| compound | functional | remark | result | measured |
|---|---|---|---|---|
| HfSe2 monolayer on a Sc (0001) electrode | r2SCAN+rVV10 with HSE06 band edges | the sheet didn't stay whole; this method failed a lab check: a barrier's change between two contacts, against spectra | Schottky barrier Φn 0.150 eV; Schottky barrier Φp 0.986 eV | - |
| cubic TaN (100) on B1 MgO (100) | r2SCAN+rVV10 with HSE06 band edges | this method failed a lab check: a barrier's change between two metals on one substrate | Schottky barrier Φn 2.71 eV; Schottky barrier Φp 3.99 eV | - |
| Pbcn W2C(101) on F-43m BAs(111)A, fit 3 | r2SCAN+rVV10 with HSE06 band edges | this method failed a lab check: a barrier's change between two metals on one substrate | Schottky barrier Φn 1.23 eV; Schottky barrier Φp 0.521 eV | - |
| fcc Cu (111) on rhombohedral CdCl2 (0001) | r2SCAN+rVV10 with HSE06 band edges | this method failed a lab check: a barrier's change between two metals on one substrate | Schottky barrier Φn 0.468 eV; Schottky barrier Φp 4.39 eV | - |
| bct In (101) on cubic Ge (100) | r2SCAN+rVV10 with HSE06 band edges | this method failed a lab check: a barrier's change between two metals on one substrate | Schottky barrier Φn 0.710 eV; Schottky barrier Φp -0.0386 eV | In on Ge: Schottky barrier for electrons 0.64 eV (300 K, n-type; average where reported values spread) |
| Hf (0001) deposited on ThO2 (110) (fluorite type) | r2SCAN+rVV10 with HSE06 band edges | - | Schottky barrier Φn 1.86 eV | - |
| fcc Cu (111) on β-Li3Sb (110), coincidence cell 2 | r2SCAN+rVV10 with HSE06 band edges | this method failed a lab check: a barrier's change between two metals on one substrate | Schottky barrier Φn 0.359 eV; Schottky barrier Φp 0.670 eV | - |
| Fe2P-type Pd2Si (0001) on hexagonal ZnO (0001)B, coincidence cell 2 | r2SCAN+rVV10 with HSE06 band edges | this method failed a lab check: a barrier's change between two metals on one substrate | Schottky barrier Φn 0.137 eV; Schottky barrier Φp 2.38 eV | - |
| P42/mnm MoO2(100) on F-43m ZnS(110) | r2SCAN+rVV10 with HSE06 band edges | this method failed a lab check: a barrier's change between two metals on one substrate | Schottky barrier Φn 2.90 eV; Schottky barrier Φp 0.506 eV | - |
| CsCl-type HoRh (100) on cubic CaO (100) | r2SCAN+rVV10 with HSE06 band edges | this method failed a lab check: a barrier's change between two metals on one substrate; 4f levels left out | Schottky barrier Φn 2.19 eV; Schottky barrier Φp 3.13 eV | - |
| cubic FeCo (110) on cubic NaCl (100) | r2SCAN+rVV10 with HSE06 band edges | this method failed a lab check: a barrier's change between two metals on one substrate | Schottky barrier Φn 2.62 eV; Schottky barrier Φp 4.06 eV | - |
| cubic YMg (100) on hexagonal ZnO (11-20) | r2SCAN+rVV10 with HSE06 band edges | this method failed a lab check: a barrier's change between two metals on one substrate | Schottky barrier Φn -0.0107 eV; Schottky barrier Φp 2.53 eV | - |
| Fm-3m Au(111) on R3c LiNbO3(11-20) | r2SCAN+rVV10 with HSE06 band edges | this method failed a lab check: a barrier's change between two metals on one substrate | Schottky barrier Φn 1.20 eV; Schottky barrier Φp 3.84 eV | - |
| WS2 monolayer on a RuO2 (110) electrode | r2SCAN+rVV10 with HSE06 band edges | this method failed a lab check: a barrier's change between two contacts, against spectra | Schottky barrier Φn 1.49 eV; Schottky barrier Φp 0.572 eV | - |
| AuGa2 on top of In2AsP (110) | r2SCAN with HSE06 band edges | this method failed a lab check: a barrier's change between two contacts on one III–V crystal; this method failed a lab check: a barrier's change between two nitrides or other such compounds on Si or Ge | Schottky barrier Φn 0.00813 eV; Schottky barrier Φp 0.743 eV | - |
| trigonal TiSe2 (0001) on hexagonal GaS (0001) | r2SCAN+rVV10 with HSE06 band edges | this method failed a lab check: a barrier's change between two metals on one substrate | Schottky barrier Φn 1.64 eV; Schottky barrier Φp 0.639 eV | - |
| face-centered cubic Ag (111) on hexagonal Li3P (10-10) | r2SCAN+rVV10 with HSE06 band edges | this method failed a lab check: a barrier's change between two metals on one substrate | Schottky barrier Φn 0.131 eV; Schottky barrier Φp 1.15 eV | - |
| V(110) on ThO2(110) (fluorite structure) | r2SCAN+rVV10 with HSE06 band edges | - | Schottky barrier Φn 1.59 eV | - |
| Fm-3m Pt(111) on P42/mnm ZnSb2O6(100) | r2SCAN+rVV10 with HSE06 band edges | this method failed a lab check: a barrier's change between two metals on one substrate | Schottky barrier Φn 0.438 eV; Schottky barrier Φp 2.37 eV | - |
| H-phase Ti2AlN (0001) on β-Li3Sb (110), coincidence cell 4 | r2SCAN+rVV10 with HSE06 band edges | this method failed a lab check: a barrier's change between two metals on one substrate | Schottky barrier Φn 0.0386 eV; Schottky barrier Φp 0.990 eV | - |
| Pm-3m NiAl(110) on Pnnm CaBr2(110) | r2SCAN+rVV10 with HSE06 band edges | this method failed a lab check: a barrier's change between two metals on one substrate | Schottky barrier Φn 2.23 eV; Schottky barrier Φp 3.66 eV | - |
| cubic FeCo (110) on cubic SrF2 (111), coincidence cell 2 | r2SCAN+rVV10 with HSE06 band edges | this method failed a lab check: a barrier's change between two metals on one substrate | Schottky barrier Φn 3.15 eV; Schottky barrier Φp 5.92 eV | - |
| Cu3Au-type HfIr3 (100) on cubic InAs (100) | r2SCAN+rVV10 with HSE06 band edges | this method failed a lab check: a barrier's change between two metals on one substrate | Schottky barrier Φn 0.0187 eV; Schottky barrier Φp 0.272 eV | - |
| cubic Ir (111) on t-HfO2 (101) | r2SCAN+rVV10 with HSE06 band edges | this method failed a lab check: a barrier's change between two metals on one substrate | Schottky barrier Φn 3.08 eV; Schottky barrier Φp 3.23 eV | - |
| CuZn (110) deposited on Al2O3 (01−12) (corundum structure) | r2SCAN+rVV10 with HSE06 band edges | - | Schottky barrier Φn 4.02 eV | - |
| Cmcm Hf3AlN(010) on Fd-3m C(111), fit 2 | r2SCAN+rVV10 with HSE06 band edges | this method failed a lab check: a barrier's change between two metals on one substrate | Schottky barrier Φn 4.17 eV; Schottky barrier Φp 1.13 eV | - |
| VN on top of GaSb (001) | r2SCAN with HSE06 band edges | this method failed a lab check: a barrier's change between two contacts on one III–V crystal; this method failed a lab check: a barrier's change between two nitrides or other such compounds on Si or Ge | Schottky barrier Φn 0.422 eV; Schottky barrier Φp 0.115 eV | - |
| tetragonal WSi2 (110) on cubic SrTiO3 (110) | r2SCAN+rVV10 with HSE06 band edges | this method failed a lab check: a barrier's change between two metals on one substrate | Schottky barrier Φn 0.162 eV; Schottky barrier Φp 3.17 eV | - |
| hexagonal Ti (0001) on InSe (0001) [P6_3/mmc] | r2SCAN+rVV10 with HSE06 band edges | this method failed a lab check: a barrier's change between two metals on one substrate | Schottky barrier Φn 0.616 eV; Schottky barrier Φp 0.505 eV | - |
| face-centered cubic Ag (111) on antifluorite K2Te (111) | r2SCAN+rVV10 with HSE06 band edges | this method failed a lab check: a barrier's change between two metals on one substrate | Schottky barrier Φn 0.922 eV; Schottky barrier Φp 1.86 eV | - |
| phosphorene monolayer on a VSe2 electrode | r2SCAN+rVV10 with HSE06 band edges | this method failed a lab check: a barrier's change between two contacts, against spectra | Schottky barrier Φn 1.18 eV; Schottky barrier Φp 0.336 eV | - |
| Cu3Au (111) deposited on Ta2O5 (111) (B-type pentoxide type) | r2SCAN+rVV10 with HSE06 band edges | - | Schottky barrier Φn 1.05 eV | - |